[r²SCAN+rVV10] SnBeAsP (#9), (110)-oriented surface (remark: may be polar): surface energy = 1.1 J/m2
[r2SCAN meta-GGA] Ba3CdTa2O9 (barium cadmium tantalate) (#164), (0001)-oriented surface: surface energy = 1.2 J/m2
[r2SCAN meta-GGA] LaWBO6 (P21), (11-1) surface: surface energy = 0.8 J/m2
[r²SCAN+rVV10] Pd2Au3In3 (P-62m), (11-21) surface: surface energy = 1.1 J/m2
[r2SCAN meta-GGA] Al11Mn4 (#2), (111)-oriented surface: surface energy = 1.5 J/m2
[r2SCAN meta-GGA] InPr2N (#63), (130)-oriented surface: surface energy = 0.9 J/m2
[r2SCAN meta-GGA] Ti2NbC (C2/m), (201) surface (remark: perhaps lowered by a distortion): surface energy = 2.0 J/m2
[r²SCAN+rVV10] wurtzite-derived cadmium germanium nitride, (110)-oriented surface: surface energy = 1.8 J/m2
[r2SCAN meta-GGA] InCdAg4 (#216), (110)-oriented surface: surface energy = 0.6 J/m2
[r2SCAN meta-GGA] Au3NiSc4 (#123), (104)-oriented surface, ISPIN = 1: surface energy = 1.2 J/m2
[r2SCAN meta-GGA] Sc2AlB6 (Pbam), (001) surface: surface energy = 2.7 J/m2
[r2SCAN meta-GGA] ZrLi2TeO6 (#146), (01-12)-oriented surface (remark: may be polar): surface energy = 1.4 J/m2
[r2SCAN meta-GGA] PdMgDy (#189), (10-10)-oriented surface: surface energy = 1.1 J/m2
[r2SCAN meta-GGA] AlFe6Ge (#123), (100)-oriented surface: surface energy = 2.2 J/m2
[r²SCAN+rVV10] ordered Mg0.5Hg0.5SnP2 (#82), (100)-oriented surface: surface energy = 0.8 J/m2
[r²SCAN+rVV10] AgZnGaTe3 (P-4), (110) surface: surface energy = 0.4 J/m2
[r2SCAN meta-GGA] ordered MgSiSb0.5P1.5 (#5), (30-1)-oriented surface: surface energy = 0.7 J/m2
[r2SCAN meta-GGA] ZrNb3In2C2 (P3m1), (10-11) surface: surface energy = 1.9 J/m2
[GGA-PBEsol] Zr2As3Se (P4mm), (110) surface: surface energy = 0.9 J/m2
[r²SCAN+rVV10] Ba6Sb3O (#36), (021)-oriented surface: surface energy = 0.5 J/m2
[r2SCAN meta-GGA] Al3Pd2Y (#191), (21-30)-oriented surface: surface energy = 1.6 J/m2
[r2SCAN meta-GGA] V2SiO5 (#141), (001)-oriented surface (remark: may be polar): surface energy = 2.2 J/m2
[r²SCAN+rVV10] ZnCu2SiSe3S (#1), (011)-oriented surface: surface energy = 0.6 J/m2
[r2SCAN meta-GGA] MgCd4S5 (I-4), (121) surface (remark: may be polar): surface energy = 0.7 J/m2
[r2SCAN meta-GGA] defect chalcopyrite Al2HgS4, (101)-oriented surface: surface energy = 0.6 J/m2
[r2SCAN meta-GGA] CaNi4P2 (P42/mnm), (211) surface, no spin: surface energy = 1.4 J/m2
[r2SCAN meta-GGA] kagome-staircase nickel orthovanadate, (130)-oriented surface: surface energy = 1.1 J/m2
[r2SCAN meta-GGA] Co21Mn2B6 (#225), (100)-oriented surface: surface energy = 2.5 J/m2
[r2SCAN meta-GGA] B2 caesium bromide, (221)-oriented surface: surface energy = 0.2 J/m2
[r2SCAN meta-GGA] InMg2AgSe4 (#8), (11-2)-oriented surface: surface energy = 0.5 J/m2
[r²SCAN+rVV10] Ba2S3 (#109), (101)-oriented surface (remark: may be polar): surface energy = 0.7 J/m2
[r²SCAN+rVV10] In2Cu2SiS6 (#9), (201)-oriented surface (remark: may be polar): surface energy = 0.6 J/m2